Computed values

a Si dangling bond (backed by two Si and one O) with As in place of the Si near the interface of HfSiO4 on Si(001), 0.6 Å into the Si from interface 2, the lower (001) face of Si against HfSiO4 by HISS (remark: one site in one model; shallow levels aren't counted) → stable charge across the gap of Si 0.00 e
B on Si's site near the interface of SiO2 on Si(001) (model 3), 3.5 Å into the Si from interface 1 by HSE (remark: one site in one model; shallow levels aren't counted) → stable charge across the gap of Si -1 e